Calculated properties

[LAK on r2SCAN geometries] a-InGaZnO4 cooled at a rate of 270 × 10¹² K/s, O atom (bonded to 2 Ga and 1 Zn; 2.55 Å from the defect) at an O vacancy holding one H (charge +1; as H on metal; the missing O was bonded to 2 In, 1 Ga and 1 Zn; nearest metals In at 2.0 Å, Zn at 2.2 Å, In at 2.8 Å, Ga at 3.3 Å and Ga at 3.5 Å) (remark: such values missed their lab check; a learned potential made the glass; includes a lasting rearrangement of the glass): ¹⁷O quadrupolar coupling constant C_Q = 4.48 MHz
[transition-state theory on r2SCAN+rVV10] a single Al adatom on bare Si(100), with buckled dimers (p(2×2)) (remark: this method missed its lab check on barriers; may depend on the cell and k-mesh): jump rate per path along the easiest diffusion direction at 25 °C = 3e+07 s⁻¹, jump rate per path along the easiest diffusion direction at 100 °C = 3.1e+08 s⁻¹, jump rate per path along the easiest diffusion direction at 250 °C = 4.4e+09 s⁻¹, jump rate per path along the easiest diffusion direction at 400 °C = 1.9e+10 s⁻¹
[r2SCAN+rVV10] one Cr atom on free-standing monolayer h-BN with a 21.8° tilt boundary of pentagons and heptagons, with B-B bonds, at the transition state for passing through: energy required to deform the sheet = 4.84 eV
[B2GP-PLYP-D3(BJ)//ωB97X-D3(BJ)] dissociative electron attachment to gas-phase CuCl(NH2) yielding Cl⁻ and Cu(NH2) (remark: not checked against measurements; the double hybrid and the other functionals disagree): E_th (thermochemical, 0 K) = -0.90 eV
[r2SCAN+rVV10] α-AlF3(11-20), reaction Al(CH3)2* + F* → Al vacancy + AlF(CH3)2(g) at a top Al atom (originally bonded to 5 F), 1.39 nm² cell (remark: not checked against measurements; a state may be metastable): desorption energy (E_des) of the etch product = 2.73 eV
[r2SCAN+rVV10] one adsorbed Ru atom on an Ni(100) substrate (remark: this method missed its lab check on metal adatoms): E_ad, free-atom reference (negative for exothermic adsorption) = -5.344 eV
[ωB97M-V//ωB97X-D3(BJ)] gaseous B(OH)3, name: trihydroxyborane (remark: not checked against measurements): IE_v = 12.21 eV, ionization energy (adiabatic) = 11.57 eV
[HSE06 ΔSCF on r2SCAN+rVV10 geometries] hydroxylated monoclinic HfO2 (-111) facet with 2.3 terminal OH and 2.3 μ-OH groups per nm², C atom (in C13H17Hf; bonded to 3 H and C; one of 2 alike) of the adsorbed product of the step O-H* + Hf(MeCp)2Me(OMe) → O-Hf(MeCp)2Me* + MeOH, coverage 0.76 per nm² (remark: not checked against measurements; the product may have lower forms): core-level C 1s binding-energy shift (relative to C bonded to 3 H and C in gaseous Hf(MeCp)2Me(OMe)) = -0.65 eV